Simulation summary

single HF molecule on freestanding single-layer h-BN with a 13-atom pore of the three rings around one B, its 9 edge atoms each terminated by one H by rev-vdW-DF2 on r2SCAN+rVV10 geometries (remark: r2SCAN+rVV10 missed its lab check on the few such cases measured; partly strain, at r2SCAN+rVV10's lattice constant) => energy difference between the permeation transition state and the physisorbed state 0.128 eV